Computed values

Ag2 Ba1 S4 Sn1 (I222, #23), (001) surface, t_film = 8.3 Å | PBE | specific surface energy 0.2 J/m^2
Cd2 S1 Se1 (R3m, #160), (11-20) surface, t_film = 8.4 Å | PBE+D3(BJ) (remark: doubtful: it includes the strain energy of another functional's geometry) | specific surface energy 0.6 J/m^2
BaSrF4 (P4/nmm), (100) surface, 8.4 Å film | r2SCAN | specific surface energy 0.5 J/m^2
4H-Cu, (0001) surface, t_film = 6.2 Å | PBEsol | specific surface energy 1.6 J/m^2 [lab value: Cu (Fm-3m): mean surface energy 1.67 J/m² (near melting point)]